wurtzite AlN (P63mc), interstitial C, net spin 1 μB at charge -1 and 0 μB at charge -2, in a metastable form at charge -1 by DD-r2SCAN (remark: such values missed their lab check) -> vertical optical emission energy, conduction band to defect, charge -1 before capture 0.76 eV, optical ionization energy (vertical) for electron detrapping from charge -2 2.78 eV, vertical PL energy, valence band hole captured by the defect at q = -2 3.87 eV, E$_{abs}$ for hole photoemission to the valence band from q = -1 (vertical) 5.89 eV
Ge(100)-(2×1) surface with every surface dimer terminated by one Br per atom, etch step (*Ge)2(*GeBr)GeBr → the surface without it + GeBr2(g) (GeBr2 leaving, with its neighbour's Br), 1.28 nm² cell by r2SCAN+rVV10 (remark: for the first to leave a perfect terrace) -> ZPE correction to the reaction energy toward the non-interacting products -0.08 eV
clean TiN(100), reaction [C4H7O]* + Mo(PhEt)2 → [C4H7O]Mo(PhEt)* + PhEt (Mo(PhEt)2 = bis(ethylbenzene)molybdenum) at a full inhibitor layer of butanal (bound by butanal → C4H7O* + ½ H2; 5.6 per nm²), 1.78 nm² cell by rev-vdW-DF2//r2SCAN+rVV10 (remark: not checked against measurements; a higher saddle may lie on the way; from a constrained structure, not a true saddle) -> transition-state energy relative to the separated reactants 4.35 eV
antipolar orthorhombic (Pbca) ZrO2 with Gd on 3.12% of the cation sites, Sc on 3.12% of the cation sites and compensating vacancies on 1.56% of the O sites, stress-free, one quasi-random Zr30GdScO63 cell by PBEsol (remark: not checked against measurements) -> min(a$_{pc}$, b$_{pc}$, c$_{pc}$) 5.029 angstrom, intermediate pseudocubic lattice constant 5.092 angstrom, longest pseudocubic lattice parameter 5.251 angstrom
tetragonal O$_{4}$SiZr (I4$_{1}$/amd), $\mathrm{F_{O}}$–$\mathrm{H_{i}}$ center, charge -1, C1 symmetry, local vibrational mode: the 4th highest of 4, in a phonon gap by r2SCAN -> modal KE fraction (nearby O, higher value of 2) 0.28, kinetic energy distribution (KED) fraction for the H atom in the defect 0.24, fractional contribution to the mode kinetic energy from a Si neighbour 1.46 Å away from the H of the defect 0.18, fraction of the mode's kinetic energy on a nearby O atom (smaller contribution of 2 such atoms) 0.17, angle of the mode eigenvector to the crystallographic c axis at the defect's hydrogen atom 34 °
rearranged configuration of a-Si$_{3}$N$_{4}$ with surface NH$_{2}$ and NH after HF adsorption at 5.2 molecules/nm², 1.16 nm² cell by r2SCAN+rVV10 (remark: a rebuilt layer, which a real surface needn't reach; one patch of a glass that a learned potential made) -> mean Bader charge of lifted surface Si bonded to 1 F from the added atoms, before modification 3.19 e, average Bader atomic charge after the modification, for lifted surface Si bonded to 1 of the added F 3.27 e, average pre-modification Si–N bond distance over the unbroken backbonds of lifted surface Si coordinated to 1 added F 1.717 angstrom, average length of the intact Si–N back bonds after surface modification (lifted surface Si bonded to 1 added F) 1.708 angstrom
W(110) (clean surface), C atom (in C3H9Si; bonded to 3 H and Si, and to W of the surface; one of 2 alike) of reacted SiHMe3 (split into C3H9Si (on W) and H (on W)), coverage 0.88 per nm² by r2SCAN ΔSCF on r2SCAN+rVV10 geometries (remark: not checked against measurements; other products may be lower) -> core-level C 1s binding-energy shift (relative to C bonded to 3 H and Si in gaseous SiHMe3, after adding the adsorbate-free surface's work function) -1.15 eV, initial-state part of the C 1s shift (relative to C bonded to 3 H and Si in gaseous SiHMe3, after adding the adsorbate-free surface's work function) 1.78 eV, final-state (screening) part of the C 1s shift (relative to C bonded to 3 H and Si in gaseous SiHMe3, after adding the adsorbate-free surface's work function) -2.93 eV
isolated slab with 6 metal-atom layers built from bulk ferroelectric Pca21 Hf$_{0.5}$Zr$_{0.5}$O$_{2}$ in the (111) orientation, polar axis c, Hf and Zr in alternate planes, 1×2 cell, with 2 × (OH⁻ added on the positive face and H⁺ added on the negative face) per 91 Å² cell by r2SCAN+rVV10 (remark: not checked against measurements) -> surface energy per unit area (mean of both faces, relative to the crystal and free H2O at 0 K) 1.23 J m-2, E − E$_{ref}$ (ref.: bulk monoclinic P21/c with isolated H$_{2}$O at 0 K) 327.9 meV per cation, parent-crystal ΔE vs. bulk monoclinic (P21/c) 38.7 meV per cation, total-energy change per pair of compensating surface charges, relative to the bare film, with H$_{2}$O consumed (negative if favored) -2.659 eV